{"formula": "ferroelectric orthorhombic HfO2", "case": "H–F defect pair (H_{i}–F_{O}), charge -1, spin 1/2, on the O site with 3 Hf at a mean 2.10 Å, about C1 symmetry, nucleus: Hf with 6 O at 2.10 to 2.41 Å, 1 F at 2.13 Å and 1 H at 2.19 Å, 3.52 Å from the atom with the most spin", "xc": "hybrid DFT (HSE06)", "remark": "hardly checked against measurements for such a metal; this charge is never the stable one; the electron may be partly the host's own; the orbital term is left out, and may be large; the isotropic part lacks core polarization", "¹⁷⁷Hf Fermi contact hyperfine interaction [MHz]": 71.9, "dipolar ¹⁷⁷Hf hyperfine coupling constant T (A∥ = a_iso + 2T) [MHz]": 6.75}
{"formula": "HfZrO4", "sg": "Pc", "case": "W on Hf's site next to a vacancy of O, polar orthorhombic phase, Hf and Zr in alternate (001) planes, charge +3, spin 1/2, on the O site with 2 Hf and 2 Zr at a mean 2.19 Å, about C1 symmetry, nucleus: Hf with 7 O at 1.98 to 2.83 Å, 3.96 Å from the atom with the most spin", "xc": "r2SCAN on HSE06 geometries", "remark": "hardly checked against measurements for such a metal; the isotropic part lacks core polarization", "¹⁷⁷Hf Fermi contact hyperfine interaction [MHz]": 3.90, "dipolar ¹⁷⁷Hf hyperfine coupling constant T (A∥ = a_iso + 2T) [MHz]": 0.47}